Calculated properties

* Ru substituting for Sc at the Σ5 (210)[001] symmetric tilt grain boundary in L12 Al3Sc, one solute atom per 1.12 nm²: DFT-PBEsol (remark: not checked against measurements) segregation energy from a substitutional site in bulk Al3Sc (negative if bound) (most stable site) -0.68 eV
* Si-for-Sc substitution at the CSL interface of Al$_{3}$Sc(111) and WC-type TaN(0001) (Ta-terminated), Γ = 1/0.87 atoms/nm², 1:4 interface supercell, twisted by 0°, TaN lattice strained -1.6% and -1.6%: DFT-PBEsol (remark: not checked against measurements; an idealized interface, with no sites tried inside the TaN) segregation energy from a substitutional site in bulk Al3Sc (negative if bound) (most stable site) -1.06 eV
* Al on the Sc site at the coincidence interface between Al$_{3}$Sc(111) and O-terminated α-quartz SiO$_{2}$(0001), 0.87 nm² per antisite atom, 3:4 surface unit cells, rotation angle 30°, misfit strains of 1.7% and 1.7% taken up by SiO$_{2}$: RPBE (remark: not checked against measurements; an idealized interface, with no sites tried inside the SiO2; the partner has distorted; a lower structure may exist; the antisite atom relaxes over 1 Å off that site) segregation energy from a substitutional site in bulk Al3Sc (negative if bound) (most stable site) -0.96 eV